1. diffusion of P along the (11-22)[1-100] symmetric tilt GB in hcp Ru: r2SCAN meta-GGA (remark: this method missed its lab check) Ea along [1-100], with any defect formation energy included 3.32 eV, Ea along [11-2-3], with any defect formation energy included 2.75 eV, activation energy in the easiest direction minus the bulk value -0.87 eV, lowest grain-boundary diffusion activation energy relative to bulk, including the segregation energy -1.50 eV